Sc2Mo3O12 in Pbcn, holes
functional: HSE
remark: The holes are so heavy that they may hop rather than move in bands, which the calculation assumes
highest power factor over relaxation time (600 K): 8.6 ×10¹⁰ W/(m K² s)
highest power factor over relaxation time (900 K): 9.3 ×10¹⁰ W/(m K² s)

MoS4Se4W3 in P3m1, no. 156, n-type conduction
functional: HSE06+SOC
highest power factor over relaxation time (with a coefficient of at least 100 microvolt per K, 600 K): 18 ×10¹⁰ W/(m K² s)
highest power factor over relaxation time (with a coefficient of at least 100 microvolt per K, 900 K): 34 ×10¹⁰ W/(m K² s)

elpasolite Cs2F6InNa, hole transport
functional: HSE06+SOC
remark: The holes are so heavy that they may hop rather than move in bands, which the calculation assumes
highest power factor over relaxation time (300 K): 16 ×10¹⁰ W/(m K² s)
highest power factor over relaxation time (600 K): 21 ×10¹⁰ W/(m K² s)
highest power factor over relaxation time (900 K): 22 ×10¹⁰ W/(m K² s)

beta-CdP2 in P43212, no. 96, hole transport
functional: r2SCAN+SOC
highest power factor over relaxation time (300 K): 18 ×10¹⁰ W/(m K² s)
highest power factor over relaxation time (600 K): 34 ×10¹⁰ W/(m K² s)
highest power factor over relaxation time (900 K): 40 ×10¹⁰ W/(m K² s)